Computed values

C1 Ge4 Pb1 Si3 Sn1 (Cm, No. 8), (010) slab, 7.8 Å slab by DFT-PBE => mean nearest-neighbour distance 2.273 Å, film thickness measured between the outermost atomic centers 7.471 Å, closest atom–atom distance 1.785 Å
ordered Mg0.75Zn0.25O (R-3m, No. 166), (11-20) slab, 7.5 Å slab by DFT (r2SCAN) => calculated minimum direct band gap 1.879 eV
GaAl5Sb6 (P3m1), Si substituting for Al (site 1 of 5), 1 in 15 by DFT (r2SCAN) (remark: doubtful) => substitution energy E_sub 1.76 eV
ordered Hf0.5Ti0.5O2 (I-4m2, No. 119), (100) slab, 5.9 Å slab by HSE03 => calculated energy gap 3.78 eV; vs measured: Hf0.5Ti0.5O2 (orthorhombic, Pbcn): optical gap = 3.42 eV (film, as deposited, indirect allowed transition, XPS Hf:Ti 0.48:0.52, optical absorption)